orthorhombic NiTiSi | MS2 | density of states within about 0.4 eV of the Fermi level: 0.493 states/eV per atom
ReMoS2Se2 [C2/m], Sb substituting for Se (next to 1 Mo and 2 Re), 12.5% Sb | PBE+D3(BJ) | density of states within about 0.4 eV of the Fermi level: 0.340 states/eV per atom
In$_{2}$GaP$_{2}$Bi [P3m1], Sn replacing Bi ($\mathrm{Sn_{Bi}}$), site fraction 1/4 | LDA | density of states within about 0.4 eV of the Fermi level: 0.100 states/eV per atom
Si3C2Ge [I-4m2], As substituting for Ge, 1 in 5 | r²SCAN | density of states within about 0.4 eV of the Fermi level: 0.108 states/eV per atom
CoFeTi$_{2}$ [P4/mmm] | LDA | density of states within about 0.4 eV of the Fermi level: 0.932 states/eV per atom | largest spin moment on one atom: 0.065 μB
Nb$_{4}$C$_{3}$N$_{2}$ [C2/m] | GGA-PBEsol | density of states within about 0.4 eV of the Fermi level: 0.297 states/eV per atom | energy of mixing from Nb4N5 and Nb4C5 in the I4/m structure: -5.512 meV/atom
Pt7Au [Fm-3m] | GGA-PBEsol | density of states within about 0.4 eV of the Fermi level: 1.267 states/eV per atom
ordered NiGe$_{0.25}$Si$_{0.75}$ [Amm2] | LDA | density of states within about 0.4 eV of the Fermi level: 0.301 states/eV per atom
NiCoSi$_{4}$ [P4/mmm] | AM05 | density of states within about 0.4 eV of the Fermi level: 0.200 states/eV per atom
IrCoW$_{5}$Mo [Pmm2] | GGA-PBE | density of states within about 0.4 eV of the Fermi level: 1.108 states/eV per atom | spin polarisation near the Fermi level: -6.08 % | largest spin moment on one atom: 0.873 μB | energy of mixing from Mo6CoIr and W6CoIr in the Pm-3 structure: -2.217 meV/atom
Ru9Rh [P-6m2], Pd substituting for Ru (site 4 of 5), 11.1% Pd | r²SCAN | density of states within about 0.4 eV of the Fermi level: 0.913 states/eV per atom
ordered W$_{0.5}$Mo$_{0.5}$Si$_{2}$ [C2/m], neutral vacancy on the Mo sublattice ($\mathrm{V_{Mo}}$), 36-site supercell | GGA-PBEsol | density of states within about 0.4 eV of the Fermi level: 0.136 states/eV per atom
WVS3Se [P3m1], Cr_V defect, 1-in-4 replacement | r2SCAN+rVV10 | density of states within about 0.4 eV of the Fermi level: 0.215 states/eV per atom | spin polarisation near the Fermi level: -55.91 % | net spin moment of the cell: 2.721 μB | largest spin moment on one atom: 1.738 μB
CuPt-ordered GaAs$_{0.5}$Sb$_{0.5}$ | PBE+D3 | density of states within about 0.4 eV of the Fermi level: 0.038 states/eV per atom
ordered Sn$_{0.5}$Ge$_{0.25}$Si$_{0.25}$ [R3m], Sb replacing Ge ($\mathrm{Sb_{Ge}}$), 14.3% Sb-doped | GGA-PBE | density of states within about 0.4 eV of the Fermi level: 0.231 states/eV per atom
InTi$_{2}$N$_{3}$ [P$\bar{3}$m1] | rVV10 | density of states within about 0.4 eV of the Fermi level: 0.292 states/eV per atom